amorphous In-Ga-Zn oxide (In:Ga:Zn = 1:3:2), In atom (with a share of the trapped electrons; neighbours O at 2.09, 2.11 and 2.25 Å; nearest metal Zn at 2.56 Å; 2.18 Å from the defect) at an O vacancy holding one H (charge -1; as H on metal; the missing O was bonded to 2 In, 1 Ga and 1 Zn; nearest metals Ga at 2.1 Å, In at 2.2 Å, Zn at 2.2 Å, In at 2.4 Å and Zn at 3.2 Å) | r²SCAN (remark: a learned potential made the glass; it may ionize in a larger cell; metals trap two of the electrons, and in HSE06 such forms are almost never as stable as charge +1) | increase in s-electron count within the atomic sphere relative to the same atom without the defect: 0.23
amorphous InGaZnO4 of low density (5.53 g/cm³), In atom (with a share of the trapped electrons; neighbours O at 2.11, 2.17, 2.21 and 2.54 Å; nearest metal Zn at 2.73 Å; 1.75 Å from the defect) at an O vacancy with one H 3.2 Å away (charge -1; as H on metal; the missing O was bonded to 3 In and 1 Ga; the metals nearest to the vacant site are Zn at 1.4 Å, In at 1.8 Å, In at 2.3 Å, Ga at 3.0 Å and Ga at 3.5 Å) | r²SCAN (remark: a learned potential made the glass; metals trap two of the electrons, and in HSE06 such forms are almost never as stable as charge +1; includes a lasting rearrangement of the glass) | increase in s-electron count within the atomic sphere relative to the same atom without the defect: 0.13